Simulation summary

We ran r²SCAN+rVV10 on rev-vdW-DF2 geometries on an ordered monolayer of the amine C8H19N (R-NH2 → RNH2*, R = octyl) on bare tetragonal SrTiO3(001), TiO2-ended (1-molecule cell, 3.3 molecules/nm²) (remark: not checked against measurements) and found that its reaction energy per molecule (from the uncoated surface and the gas, negative if favourable) is -1.86 eV.